DFT results

(11-20) Ga2AlAs3 surface (#156), 10.2 Å slab
functional: HSE06 hybrid DFT
ionization potential (IP): 5.51 eV

(11-20) In2NP surface (#156), 3.8 Å slab
functional: PBE+D3(BJ)
ionization potential (IP): 5.36 eV

anhydrous lithium hydroxide (LiOH) (#129), sheet, N = 3 layers
functional: r2SCAN+D4
ionization potential (IP): 5.22 eV

BeZn2S2Te (Imm2), (010) surface, 7.8 Å film
functional: PBE+D3(BJ)
ionization potential (IP): 4.83 eV

cuprous iodide (CuI) (#156), sheet, 1-layer
functional: r2SCAN meta-GGA
ionization potential (IP): 4.94 eV
experiment: CuI (F-43m): ionisation energy 5.2 eV

Si3H, sheet, F-terminated in place of the outermost H
functional: r2SCAN meta-GGA
ionization potential (IP): 6.77 eV

(110) ZrSnSe4 surface (#74), 8.2 Å slab
functional: MS2
ionization potential (IP): 6.08 eV

La2YLuO6 (Cm), (010) surface, 7.6 Å film
functional: DFT (PBE)
ionization potential (IP): 4.17 eV

(010) ordered LiGa0.5Al0.5O2 surface (#12), 5.7 Å slab
functional: PBE+D3
ionization potential (IP): 6.11 eV

ZrGeTe4 (#36), sheet, 1-layer
functional: HSE06 hybrid DFT
ionization potential (IP): 5.10 eV

(11-20) wurtzite magnesium telluride surface, 11.4 Å slab
functional: DFT (PBEsol)
ionization potential (IP): 5.89 eV

HfSiC2 (R3m), (11-20) surface, 8.3 Å film
functional: DFT (PBE)
ionization potential (IP): 3.76 eV